{"compound": "Ca11Si4O18S", "space_group": "I4/mmm", "method": "r2SCAN", "remark": "has imaginary modes", "high-frequency dielectric constant ε∞": 3.13, "refr. index": 1.77, "double refraction": 0.014, "reflectance R (hν < Eg)": 0.077, "αe [Å³ per formula unit]": 47.5, "highest polar LO phonon frequency [1/cm]": 985, "expt.": "Ca11Si4O18S (jasmundite, I-4m2): refractive index 1.75 (at 589 nm)"}
{"compound": "AuAsS", "space_group": "Pca21", "system": "T/K = 600", "method": "r²SCAN+rVV10", "50% thermal conductivity accumulation frequency at 100 nm grain size [1/cm]": 46, "90% thermal conductivity accumulation frequency at 100 nm grain size [1/cm]": 95}